Computed values

Within rev-vdW-DF2, the band of the antisymmetric Si-H stretch of SiH3 bonded to Ge (4 modes per cell) at the reacting site after the step Si2H6(g) → SiH3* + SiH3* (at neighbouring atoms of two dimers in one row (bare Ge and bare Ge)) on Si(001)-(2×1) slab with the remaining surface sites passivated by hydrogen (2.4 nm² surface cell) (remark: the product may have lower forms) is found to have a mean length of the stretching bonds of 1.496 Å.

The band of the antisymmetric Si-N stretch of NH bonded to two Si (one mode per cell) on β-Si3N4(0001) (OH: 6.0 nm⁻², NH: 6.0 nm⁻²) (1.5 nm² surface cell) was studied in rev-vdW-DF2, where its mean length of the stretching bonds equals 1.728 Å.

The band of the Hf-N stretch of N bonded to two C and Hf (mixed with the skeletal bend at N bonded to two C and Hf; the lower in wavenumber of 2 such; one mode per cell) at the reacting site before the step O-H* + O-Hf(C5H5)(NMe2)2* → (O)2Hf(C5H5)(NMe2)* + HNMe2 (earlier: HfCp(NMe2)3 binds at O-H and loses NMe2 as HNMe2) on amorphous SiO2 surface with 4.1 OH groups per nm² (1.5 nm² surface cell) was studied in rev-vdW-DF2 (remark: one small patch, and a learned potential made the glass), where its mean length of the stretching bonds equals 2.095 Å.

Within r²SCAN+rVV10, the band of the O-H stretch of OH bonded to Ge (one mode per cell) at the reacting site after the step O-H* + SiMe3(NMe2) → O-SiMe3* + HNMe2 on OH/H-terminated Ge(100)-(2×1) (one of each per dimer, all OH on the same side of the dimer row) (1.3 nm² surface cell) (remark: the product may have lower forms) is found to have a mean length of the stretching bonds of 0.964 Å and a Cartesian force constant between the bond's two atoms (along the bond) of 49.2 eV/Å².

Within GGA-PBEsol, the band of the O-H stretch of OH bonded to two Al (mixed with the O-H stretch of weakly hydrogen-bonded OH bonded to two Al; one mode per cell) at the reacting site after the step O-H* + SiH2Cl2 → O-SiH2Cl* + HCl on hydroxylated α-Al2O3(0001), with 15.3 bridging OH per nm² (1.4 nm² cell) (remark: the product may have lower forms) is found to have a mean length of the stretching bonds of 0.973 Å.

The band of the Mo-O stretch of O bonded to two Hf and Mo (one mode per cell) at the reacting site after the step MoO2Cl2 → MoO2Cl* + Cl* on bare monoclinic HfO2 (-111) slab (1.3 nm² surface cell) was studied in GGA-PBEsol (remark: the product may have lower forms), where its mean length of the stretching bonds equals 1.847 Å.

Within GGA-PBEsol, the band of the antisymmetric C-H stretch of CH3 bonded to O (2 modes per cell) at the reacting site before the step OMe* + H* → MeOH (earlier: MeOH dissociates at a bond to H) on clean Ru(0001) surface (1.0 nm² surface cell) is found to have a mean length of the stretching bonds of 1.103 Å.